The point defect Zr_Ba (site 1 of 2) in Ba2PtCu (R3m) (site fraction 1/14) was studied in vdW-DF3-opt1, where its N(E) within ~0.4 eV of EF equals 0.777 states/eV per atom.
Within DFT (PBEsol), the neutral point defect V_Te (site 1 of 5) in La4BiTe7 (P-4m2) (24 atoms/cell) is found to have a N(E) within ~0.4 eV of EF of 0.307 states/eV per atom.
PrCoGe (P4/nmm) was studied in BEEF-vdW (remark: doubtful: it includes the strain energy of another functional's geometry), where its E_f equals -0.6 eV per atom.
SnPt3S4Se4 (Cm) was studied in HSE06+D3(BJ), where its calculated band gap equals 0.7 eV.
A neutral Sr interstitial in SrPtAl6 (P4/mmm) (32-atom cell, from the pure elements) was studied in HSE06 hybrid DFT (remark: doubtful: it includes the strain energy of another functional's geometry), where its E_f equals 2.8 eV.
Within DFT (PBEsol), the Ga3PSb2 (11-20) surface (P3m1) (4.2 Å thick film) is found to have an E_vac − E_CBM of 3.9 eV.
BaMg3La2 (P4/mmm) was studied in DFT (PBEsol), where its E_f equals -0.1 eV per atom.
The point defect Zr_Ca (site 2 of 2) in two-layer pseudowollastonite (CaSiO3) (site fraction 1/6) was studied in r2SCAN meta-GGA, where its total spin magnetic moment of the cell equals 2 μB.